Simulation summary

- SnGeTe2 (Cm), In substituting for Sn (site 3 of 4), 1 in 12: HSE06 theoretical widest DOS gap near the Fermi level E_F 0.244 eV, theoretical highest occupied to lowest unoccupied eigenvalue gap 0.000 eV
- NaBS₂ (R-3c): BLYP theoretical widest DOS gap near the Fermi level E_F 2.614 eV, theoretical highest occupied to lowest unoccupied eigenvalue gap 2.614 eV
- Ta₂MgS₄ (Imm2), point defect V_S[0] (4-fold site), 35 atoms/cell: SCAN0 theoretical widest DOS gap near the Fermi level E_F 1.398 eV, theoretical highest occupied to lowest unoccupied eigenvalue gap 1.398 eV
- stannite SnCdCu₂Se₄: HSE12s (remark: doubtful) theoretical widest DOS gap near the Fermi level E_F 0.831 eV [experiment: band gap = 0.9 eV]
- Al₃In₃P₅As (P1), point defect V_P[0] (site 4 of 5), 24 atoms/cell: HSE06 theoretical widest DOS gap near the Fermi level E_F 0.772 eV, theoretical highest occupied to lowest unoccupied eigenvalue gap 0.000 eV
- ordered Mg₀.₅Cd₀.₅Se (P3m1): B3PW91 theoretical widest DOS gap near the Fermi level E_F 2.426 eV, theoretical highest occupied to lowest unoccupied eigenvalue gap 2.426 eV
- Na2B2Se7 (P-1), neutral B vacancy, 44-atom cell: DD-r2SCANH theoretical widest DOS gap near the Fermi level E_F 1.502 eV, theoretical highest occupied to lowest unoccupied eigenvalue gap 1.502 eV, total spin moment m_s of the cell 1 Bohr magnetons, largest local spin magnetic moment μ_spin 0.361 Bohr magnetons
- Cr₃KO₈ (P-1): HSE06 theoretical widest DOS gap near the Fermi level E_F 2.910 eV, theoretical highest occupied to lowest unoccupied eigenvalue gap 2.910 eV, largest local spin magnetic moment μ_spin 2.527 Bohr magnetons
- ZnAcPO (P4/nmm), point defect S_P, substitution level 1/8: HSE06 theoretical widest DOS gap near the Fermi level E_F 1.282 eV, theoretical highest occupied to lowest unoccupied eigenvalue gap 0.000 eV
- HgSrAs₂O₇ (P-1), point defect S_O (site 3 of 7), x_S = 7.14%: r2SCAN0+SOC theoretical widest DOS gap near the Fermi level E_F 3.708 eV, theoretical highest occupied to lowest unoccupied eigenvalue gap 3.708 eV
- ThCr2Si2-type Cu₂BaS₂, point defect Sr_Ba, substitution level 1/5: WC (remark: doubtful) theoretical widest DOS gap near the Fermi level E_F 0.580 eV [experiment: undoped Cu2BaS2 (phase not stated): band gap = 2.3 eV]
- GaZn₂NO₂ (Cmc2₁), point defect Pb_Ga, substitution level 1/6: DD-RSH-CAM theoretical widest DOS gap near the Fermi level E_F 1.327 eV, theoretical highest occupied to lowest unoccupied eigenvalue gap 0.706 eV, largest local spin magnetic moment μ_spin 0.232 Bohr magnetons